Computed values

Formula & Symmetry & Case & Functional & Remark & Result \\
\hline
RuBiO$_3$ & No. 161 & - & DFT (PBEsol) & - & formation energy -0.99 eV per atom \\
Nb$_2$TaBaO$_6$ & No. 38 & neutral O vacancy (VO) (next to 2 Nb and 2 Ta), 30-atom supercell & DFT-LDA & - & density of states within about 0.4 eV of the Fermi level 0.343 states/eV per atom \\
MoTaS$_2$Se$_2$ & No. 187 & Nb at the Ta position (NbTa), 1 out of 4 & r²SCAN+D3(BJ) & doubtful: the cells may differ in a second way, such as a distortion that only some of them made, so their differences needn't come from the stated change & substitution energy -0.09 eV \\
baddeleyite (zirconium oxide) & - & (0 0 1) slab, film 7.8 angstroms in thickness & RPBE & - & ionization energy 6.71 eV \\
Ca$_2$NI & No. 166 & (11$\bar{2}$0) slab, film 3.8 angstroms in thickness & DFT (PBEsol) & - & mean distance to the nearest neighbour 2.460 Å; distance between the film's outermost nuclei 2.885 Å; shortest distance between two atoms 2.206 Å \\
NiCoRuSi$_6$ & No. 44 & - & PET-OMat-S (machine-learned potential) & - & bulk modulus 163 GPa \\
SnGeO4 & Cmmm & - & r²SCAN+rVV10 & - & computed band gap 1.82 eV \\
Mo$_2$P$_2$O & No. 166 & (0001) slab, film 6.2 angstroms in thickness & DFT-LDA & - & density of states within about 0.2 eV of the Fermi level 0.960 states/eV per atom \\
SnSiGe2 & R3m & - & DFT (PBE) & doubtful & density of states within about 0.2 eV of the Fermi level 0.047 states/eV per atom \\
ordered In$_{0.5}$Ga$_{0.5}$N & No. 160 & (11$\bar{2}$0) slab, film 6.8 angstroms in thickness & r2SCAN meta-GGA & - & electron affinity 4.51 eV \\
WCo3 & Pm-3m & (111) surface, 8.3 Å film & revPBE & doubtful: it includes the strain energy of another functional's geometry & surface energy 2.69 J/m² \\
AuAg2 & P-3m1 & (0001) surface, 21.7 Å film & DFT (PBE) & - & surface energy 0.81 J/m² \\
B20 cobalt monogermanide & No. 198 & (0 0 1) slab, film 11.6 angstroms in thickness & DFT (PBEsol) & - & work function 4.60 eV \\
beryllium diiodide (BeI$_2$) & No. 15 & Cu at the Be position (CuBe), 1 out of 10 & PBEsol0 & - & computed widest gap near the Fermi level 3.483 eV; computed gap between filled and empty levels 1.584 eV; net spin moment of the cell 1 μB; largest spin moment on one atom 0.361 μB \\
Al2PAs & Cm & - & DFT (PBE) & - & volume 22.2 Å³ per atom \\
Mo$_2$W & No. 69 & (0 0 1) slab, film 13.3 angstroms in thickness & MACE-MPA-0 (machine-learned potential) & - & surface energy 2.87 J/m² \\